Within WC, PbTe2 (I4/mcm) ([110]–[001] shear strain: +6.75%) is found to have a density of states within about 0.2 eV of the Fermi level of 0.143 states/eV per atom. In2Ga2AlP5 (Imm2) was studied in AM05 (remark: doubtful: it includes the strain energy of another functional's geometry), where its formation energy equals -0.3 eV per atom. Ge5C3 (Cm) (under biaxial strain of +1% in the (001) plane) was studied in GFN1-xTB (tight binding), where its density of states within about 0.2 eV of the Fermi level equals 0.150 states/eV per atom, its energy relative to the unstrained cell equals 0.696 meV/atom and its mean in-plane stress, positive in tension equals 1.089 GPa. Within DFT (LDA), Na5LiO6 (Cm) (remark: doubtful: it includes the strain energy of another functional's geometry) is found to have a formation energy of -1.4 eV per atom. Within MACE-MPA-0 (machine-learned potential), Ga3B4P7 (I-4m2) is found to have a shear modulus (Hill average) of 54.66 GPa, a Young's modulus (Hill average) of 139.3 GPa, an elastic constant C11 of 168.8 GPa, an elastic constant C12 of 40.62 GPa, an elastic constant C13 of 83.74 GPa and an elastic constant C33 of 186.5 GPa. Within DFT-r2SCAN, Mo2InC (R3m) is found to have a resistivity from phonons at 300 K (in the basal plane) of 18.81 μΩ cm, a resistivity from phonons at 300 K (along c) of 50.47 μΩ cm, an electron-phonon coupling constant λ of 0.581 and an electrons' mean free path at 300 K of 5.386 nm. InGaSb2Se2Te4 (Pm) was studied in MACE-MPA-0 (machine-learned potential) (remark: doubtful: it includes the strain energy of another functional's geometry), where its formation energy equals -0.3 eV per atom. Within DFT-HSE06, BaCaIn2N2 (Imma) is found to have a volume of 21 Å³ per atom. Within DFT-r2SCAN, 1T-TaS2 (P-3m1) (+2.4% [11-20] uniaxial strain) is found to have a density of states within about 0.2 eV of the Fermi level of 0.528 states/eV per atom and a mean Fermi velocity of 5.186 10⁵ m/s. Within DFT-PBEsol, HfTi3Mo2Pt2 (I4mm) (+1.2% biaxial strain in the (110) plane) is found to have a density of states within about 0.2 eV of the Fermi level of 0.649 states/eV per atom, an energy relative to the unstrained cell of 3.603 meV/atom and a mean in-plane stress, positive in tension of 3.077 GPa. Within DFT-r2SCAN, Zr2CoSi2 (C2/m) (under uniaxial strain of -3% in the [100] direction, other dimensions fixed) is found to have a mean distance to the nearest neighbour of 2.451 Å, a shortest distance from Si to its first shell of neighbours of 2.239 Å and a longest distance from Si to its first shell of neighbours of 2.823 Å. Sb4S5Te (C2/m) was studied in r2SCAN+SOC, where its formation energy equals -0.2 eV per atom. Within DFT-r2SCAN, Mg4CdTe5 (I-4m2) (remark: without LO-TO splitting) is found to have a highest zone-center phonon of 284 cm⁻¹. Within PET-MAD-S 1.6+D3(BJ) (machine-learned potential), KRbMg3GeP4 (P2) (+2.4% [001] uniaxial strain) is found to have an energy relative to the unstrained cell of 1.414 meV/atom and a uniaxial stress, positive in tension of 0.748 GPa. Within evGW@r2SCAN, Mg3CdS4 (Cmmm) is found to have a calculated band gap of 3.4 eV. Within DFT-r2SCAN, Sc2MnCo2Sn (P-3m1) is found to have a lowest optical phonon at the zone centre (negative if imaginary) of 94.62 cm⁻¹.